rhombohedral Ta<sub>2</sub>NbN<sub>3</sub> [R32, No. 155], neutral nitrogen monovacancy (VN), 24-atom host supercell, chemical potentials taken from the elemental phases by DFT (PBEsol) (remark: doubtful: it includes the strain energy of another functional's geometry) -> formation energy 5.01 eV
CdSnO3 [R32], neutral Sn vacancy, 30-atom cell, from the pure elements by BLYP (remark: doubtful: it includes the strain energy of another functional's geometry) -> formation energy 9.43 eV
fcc copper, neutral interstitial hydrogen (H<sub>i</sub>), 27-atom host supercell, chemical potentials taken from the elemental phases by PBE+D3 (remark: doubtful: it includes the strain energy of another functional's geometry) -> formation energy 0.34 eV
TiTaAl4 [Amm2], neutral Ta vacancy, 36-atom cell, from the pure elements by DFT (PBE) (remark: doubtful: it includes the strain energy of another functional's geometry) -> formation energy 0.94 eV
trigonal InGa<sub>2</sub>AlAs<sub>4</sub> [P3m1, No. 156], neutral arsenic monovacancy (VAs) (next to 1 Al and 3 Ga), 32-atom host supercell, chemical potentials taken from the elemental phases by DFT (PBEsol) -> formation energy 3.02 eV
trigonal MgZnO<sub>2</sub> [P3m1, No. 156], neutral zinc antisite on the magnesium site (ZnMg) (site 2 of 2), 32-atom host supercell, chemical potentials taken from the elemental phases by PW91 (remark: doubtful: it includes the strain energy of another functional's geometry) -> formation energy 2.41 eV
tetragonal NiCuAl<sub>2</sub> [P4/mmm, No. 123], neutral aluminum monovacancy (VAl), 32-atom host supercell, chemical potentials taken from the elemental phases by DFT (PBE) -> formation energy 1.60 eV
A15 Ti<sub>3</sub>Ir [Pm-3n, No. 223], neutral iridium antisite on the titanium site (IrTi), 32-atom cell, Ir-rich growth conditions by SevenNet-l3i5 (machine-learned potential) -> formation energy -2.05 eV